Formula  System  Functional  Remark  Highest energy on the proposed pathway, referenced to products adsorbed on separate slabs [eV]
reaction SiH3CH3* → SiH2CH3* + H* on Si-terminated NbSi2(10-12) precovered with 7.8 CH3O per nm²  1.53 nm² cell  RPBE//rev-vdW-DF2  the surface itself rearranges; an adsorbed state may be short-lived; the layer rearranges into a higher form than its reference, and a lower one may exist; the barrier may be far too high, as the top wasn't joined to the reactant; no saddle, as the path falls straight to the products  0.68
*SiH4 → *SiH3 + *H on Rh(211) predosed with chlorine to 5.6 atoms nm⁻²  1.07 nm² cell  optB88-vdW//rev-vdW-DF2  the same calculation in rev-vdW-DF2 missed its lab check on clean surfaces' barriers; an adsorbed state may be short-lived; no saddle, as the path falls straight to the products; the top lies below the separated reactants or products  1.82
the reaction SiCl4* → SiCl3* + Cl* on Si-terminated Mo3Si(110) precovered with 14.8 F per nm²  1.35 nm² cell  optB88-vdW//rev-vdW-DF2  the same calculation in rev-vdW-DF2 missed its lab check on clean surfaces' barriers; the surface itself rearranges; the layer rearranges into a higher form than its reference, and a lower one may exist; the layer has a lower arrangement that the search missed; the barrier may be too high, as the path starts above the reactants' lowest state; may include a further rebuilding of the surface; no saddle was found on the path  2.17
elementary step CoCl2(ads) + H(ads) → CoCl(ads) + HCl(ads) on CoSi(100) (Co/Si termination) precovered with 15.4 H atoms/nm²  1.17 nm² cell  rev-vdW-DF2  this method missed its lab check on clean surfaces' barriers; the program warned about an electronic state; no saddle, and the path may rise further  0.89